DFT results

Crystal; Space group; System; Functional; Remark; Result
rhombohedral Mg2Pd3Sn2; R3m; (11-20) face, 11.2 Å thick film; optPBE-vdW; doubtful; density of states within about 0.2 eV of the Fermi level 0.467 states/eV per atom
cubic Sr2TiRuO6; Fm-3m; neutral Ti on the Sr site, 40-atom supercell, referenced to the pure elements; r²SCAN+D3(BJ)-ATM; doubtful: it includes the strain energy of another functional's geometry; defect formation energy 1.56 eV